Calculated properties

## titanium nitride (TiN) (Fm-3m), (100) cleavage through a layer of substitutional Ru on Ti sites, 2.79 Ru/nm² (1 per 4 in-plane primitive cells), charge-neutral cell, cleaved between planes 2.12 Å apart, Ti and N in the outermost layer of both faces
PBEsol on rescaled r2SCAN geometries results
remark: not checked against measurements
change in the rigid work of separation per Ru atom (from the pure crystal's): -0.73 eV
peak traction (in rigid separation, estimated at r2SCAN's peak opening): 31.9 GPa
relative change in the peak traction (from the pure crystal's, estimated at r2SCAN's peak opening): -5.0 %